First-principles data

DFT (PBEsol) predicts that a tetragonal intermetallic Ba2RhPdGa(101) slab [No. 129] (thickness t = 8.5 Å) has an average DOS within approximately ±0.2 eV of the Fermi level of 0.562 states/eV per atom.
r2SCAN meta-GGA gives the (11-20) surface of hexagonal zirconium nickel silicide (ZrNiSi) [No. 186] (thickness t = 8.0 Å) an average DOS within approximately ±0.2 eV of the Fermi level of 0.512 states/eV per atom.
r2SCAN meta-GGA gives orthorhombic intermetallic Ta3Mo [No. 71] an average DOS within approximately ±0.2 eV of the Fermi level of 0.878 states/eV per atom and a mean Fermi velocity ⟨vF⟩ of 4.965 10⁵ m/s.
HSE12s gives a thin (10-10)-oriented layer of intermetallic RhIn2 (about 13 Å thick, with magnesium in place of the outermost indium) an average DOS within approximately ±0.2 eV of the Fermi level of 0.327 states/eV per atom.